First-principles data

compound & symmetry & method & remark & E$_{mix}$ (ref. SrHfZn$_{4}$Sb$_{4}$ and SrHfCd$_{4}$Sb$_{4}$, both P2/m) [meV atom⁻¹] \\
\hline
SrHfZn$_{2}$Cd$_{2}$Sb$_{4}$ & P2/m & LAK & doubtful: it includes the strain energy of another functional's geometry & 3.819 \\